DFT results

bimolecular gas-phase exchange BCl₃ + SiH₃N(CH₃)₂ → BCl₂N(CH₃)₂ + SiH₃Cl by r²SCAN-D4//ωB97X-D3(BJ) (remark: not checked against measurements) → activation enthalpy at 298 K (from separated reactants, singlet path) -25.2 kJ/mol
gas-phase reaction Ru(EtCp)Me(CO)2 + H2 → RuHMe(CO)2 + EtCpH by ωB97M-V//PBE0-D3(BJ) (remark: not checked against measurements; oxidative addition wasn't searched) → activation enthalpy at 298 K (one step, from separated reactants) 239.5 kJ/mol, Gibbs energy of activation at 298 K and 1 bar (one step, from separated reactants) 271 kJ/mol, Gibbs energy of activation at 500 K and 1 bar (one step, from separated reactants) 295 kJ/mol, Gibbs energy of activation at 700 K and 1 bar (one step, from separated reactants) 319 kJ/mol
gas-phase reaction MoOF4 + Si(OOH)(OSiH3)3 → MoO(OOSi(OSiH3)3)F3 + HF, second reactant: a molecular model of a hydroperoxide; surface modeled: silica by r²SCAN-D4//ωB97X-D3(BJ) (remark: not checked against measurements; another of the model's groups binds in the highest saddle, which may lie too low) → activation enthalpy at 298 K (from separated reactants, singlet path) 9.2 kJ/mol
silyl-transfer reaction TiCl₄ + SiH₄ → Ti(SiH₃)Cl₃ + HCl in the gas phase by r²SCAN-D4//ωB97X-D3(BJ) (remark: not checked against measurements) → activation enthalpy at 298 K (from separated reactants, singlet path) 179.6 kJ/mol